DFT results

ZrBe2C2 (P-3m1, no. 164), spin-orbit: if heavy by r2SCAN -> phonon-limited resistivity at 300 K along the most conductive direction (r2SCAN, with any spin-orbit correction) 23.28 micro-ohm cm, resistivity anisotropy ρ_max/ρ_min (r2SCAN, with any spin-orbit correction) 1.15, electrical resistivity due to phonon scattering at 77 K in the Ziman approximation, using r2SCAN with any correction for spin-orbit interaction 1.35 micro-ohm cm, temperature coefficient of resistivity (TCR) due to electron-phonon scattering at 300 K 0.523 % per K, Drude relaxation time at 300 K (r2SCAN, with any spin-orbit correction) 32.8 fs, ħω_p (r2SCAN, incl. any SOC correction) 2.48 eV
Y8ZnHf7N16 (R-3m) by r2SCAN -> shear modulus G 149 GPa, Young modulus 363 GPa
Sc3TiRh4SbTe3 (P-43m, no. 215), gap: HSE06, wavelength: 365, period: 100, width: 30, height: 150 by r2SCAN with the gap of HSE06, with independent particles -> refractive index n of the film at 365 nm 3.36, film extinction coefficient at 365 nm 2.50
Ag2CdGeS4 (Pna21, no. 33) by r2SCAN -> phononic thermal conductivity κph parallel to the crystallographic a axis at 300 K from the BTE at the r2SCAN level 0.46 W/(m K), κ_lat,b (300 K, BTE, r2SCAN) 0.51 W/(m K), κL along c at 300 K (r2SCAN-BTE) 0.56 W/(m K), phonon mean free path at 50% cumulative lattice thermal conductivity at 300 K (BTE, r2SCAN) 30.8 nm, isotopically pure average lattice thermal conductivity at 300 K (r2SCAN, BTE) 0.51 W/(m K), r2SCAN BTE 4ph share of heat-carrying phonon scattering at T = 300 K 22.9 %
Al2SiO5 (Imm2), temperature: 300 by Boltzmann equation in the hybrid HSE06 -> average κL at 300 K (HSE06, BTE) 45.99 W/(m K), lowest principal lattice thermal conductivity κ_lat at T = 300 K with the HSE06 hybrid functional 26.6 W/(m K), lattice thermal conductivity anisotropy ratio κ_max/κ_min at 300 K (BTE, HSE06) 3.02, mean relative phonon linewidth at 300 K (BTE, HSE06) 0.66 %, proportion of lattice thermal conductivity due to interband phonon tunnelling at 300 K (Boltzmann transport, HSE06) 0.95 %; vs measured: Al2SiO5 (sillimanite, Pnma): thermal conductivity = 9.11 W/(m K) (298 K)
Nb4SiC3 (P63/mmc, no. 194), spin-orbit: if heavy by isotropic Eliashberg theory in r2SCAN -> superconducting critical temperature Tc (isotropic Migdal–Eliashberg, r2SCAN, with any spin–orbit coupling correction) 10.5 K
Cr3Ga (Fm-3m, no. 225) by HSE06 -> theoretical electronic band gap 0.00 eV
NF3 (P-3, no. 147) by BSE on r2SCAN -> fluorine K-edge XANES linear dichroic signal 2.97 Mb, energy of the first F K-edge peak below the conduction band minimum (BSE) 8.6 eV
Bi2MoTe2 (R-3m, no. 166) by r2SCAN+rVV10 -> D_calc 8.30 g/cm³, E_hull (compound itself excluded from the hull) 180 meV per atom, cohesive energy Ec 3.24 eV atom⁻¹, density of states at the Fermi level 0.426 per eV per atom
Ba2Pb3O8 (C2/m, no. 12) by r2SCAN -> theoretical electronic band gap 1.56 eV
rock-salt HgTe (Fm-3m, no. 225) by Meep, on r2SCAN+rVV10 -> wire-grid polarizer extinction ratio at 248 nm 15.7 dB, optical transmission through the wire-grid polarizer (WGP) at 248 nm 42 %
Sc5As4Te (Immm) by Ziman's formula (on r2SCAN's electron-phonon coupling, with PBEsol's spin-orbit correction) -> (1/ρ)(dρ/dT) of the phonon-limited resistivity at 300 K in r2SCAN with any SOC correction 0.381 % per K
Zr6Bi2P (P-62m, no. 189) by r2SCAN -> D_calc 8.31 g/cm³, E_hull (compound itself excluded from the hull) -14 meV per atom, cohesive energy Ec 5.37 eV atom⁻¹, density of states at the Fermi level 0.71 per eV per atom
TlTmS2 (R-3m, no. 166) by r2SCAN+rVV10 (remark: 4f levels left out) -> theoretical electronic band gap 1.54 eV
ZnGaPS (P3m1) by r2SCAN -> compression modulus 82 GPa
MgInAlS4 (I-4, no. 82) by r2SCAN -> net magnetic moment μ 0.00 μB per atom